## HfMn6Sn6 (space group P6/mmm), +1.5% uniaxial strain along [0001]
r²SCAN results
remark: doubtful
E_strained − E_unstrained: 1.943 meV atom⁻¹
uniaxial tensile stress (negative in compression): 2.058 GPa

## ordered Ga0.5Al1.5O3 (space group Pm), +2.4% biaxial strain in the (001) plane
PET-OMAD-S (machine-learned potential) results
E_strained − E_unstrained: 16.77 meV atom⁻¹
average in-plane stress (tensile positive): 11.21 GPa